Computed values

| Formula | Case | Functional | Remark | q (E_VBM ≤ EF ≤ E_CBM, Si0.75Ge0.25) [e] |
|---|---|---|---|---|
| C on Si's site near the interface of SiO2 on Si0.75Ge0.25(001) strained to Si | 1.1 Å into the amorphous SiO2 from interface 1, at a site bonded to 4 O | HISS | one site in one model; shallow levels aren't counted | 0.00 |
| Si vacancy with added 4 H near the interface of pseudomorphic Si0.75Ge0.25 on Si(001) | d_int = 3.4 Å (in Si0.75Ge0.25, from interface #1) | r²SCAN | one site in one model; shallow levels aren't counted | 0.00 |
| O interstitial near the interface between HfO2/SiO2 and Si0.75Ge0.25(001) strained to Si | 0.9 Å into the amorphous SiO2 from interface 1, the upper (001) face of Si0.75Ge0.25, bound to 2 silicon atoms in charge 0 and 2 in charge -2 | HSE | one site in one model; shallow levels aren't counted; the defect moves or rebonds away from this site; its depth differs with its charge | -2 |